First-principles data

1. K2WBr3Cl3 (Fmm2): SevenNet-l3i5 (machine-learned potential) (remark: doubtful: the cell and its end members may not have kept one structure) E_mix (ref. K2WCl6 and K2WBr6, both Fm-3m) 6.635 meV per atom